Computed values

Within DFT (r2SCAN), BaCu2O2 (barium copper oxide) (I4_1/amd, tetragonal) is found to have a calculated Eg of 1.58 eV.
Within hybrid DFT (HSE06), Li3CuS2 (Ibam) is found to have a calculated Eg of 3.09 eV.
Within DFT-PBE, Fe2CoPd (Fm-3m) is found to have a calculated Eg of 0.00 eV.
Within hybrid DFT (HSE06), CsMg4Bi3 (Cmcm) is found to have a calculated Eg of 0.63 eV.
Within DFT (r2SCAN), Ba3N2 (P-3m1) is found to have a calculated Eg of 0.00 eV.
Within hybrid DFT (HSE06), Pd2S3Cl (C2/m, monoclinic) is found to have a calculated Eg of 1.23 eV.
Be3O(BO3)Br (C2, monoclinic) was studied in r²SCAN+rVV10, where its calculated Eg equals 5.17 eV.
Within DFT (r2SCAN), BaMn2Sn2 intermetallic (I4/mmm, tetragonal) is found to have a calculated Eg of 0.00 eV.
Within r²SCAN+U, NaV2O4 (sodium vanadium oxide) (C2/m, monoclinic) is found to have a calculated Eg of 0.44 eV.
Experiment gives CuSbS2 (Pnma) a band gap of 1.5 eV (direct, p-type). CuSbS2 (Pnma, orthorhombic) was studied in DFT-PBE, where its calculated Eg equals 0.66 eV.
AlSiTe3 (P-31m, trigonal) was studied in HSEsol, where its calculated Eg equals 1.73 eV.
Measurements on Cu2CdSiS4 (Pmn21) find a band gap of 2.45 eV (orthorhombic). Within DD-r²SCANH with spin-orbit coupling, wurtz-stannite Cu2CdSiS4 is found to have a calculated Eg of 2.55 eV.
Within hybrid DFT (HSE06), Tb2Ti2O5S2 (I4/mmm, tetragonal) (remark: 4f levels left out) is found to have a calculated Eg of 1.84 eV.
Within r²SCAN+U, NiMnWO6 (nickel manganese tungsten oxide) (P4_2nm, tetragonal) is found to have a calculated Eg of 1.60 eV.
CsCr2F6 (cesium chromium fluoride) (Imma, orthorhombic) was studied in hybrid DFT (HSE06), where its calculated Eg equals 1.81 eV.
CsSrBr3 (cesium strontium bromide) (Cmcm, orthorhombic) was studied in DD-r²SCANH with spin-orbit coupling, where its calculated Eg equals 7.32 eV.